First-principles data

compound	space group	theory	optical dielectric constant (real part, 633 nm)	ε2 at 633 nm
InAu₁₀Sr	Pmmm	DFT-r2SCAN	-8.2	13
Au₆Mg₃Sr₂	R3̄c	DFT-r2SCAN	-10	16
Pt5GaBi	P4/mmm	DFT-r2SCAN	-5.5	33
Cu₂TbLiP₂	P3̄m1	DFT-r2SCAN	8.7	15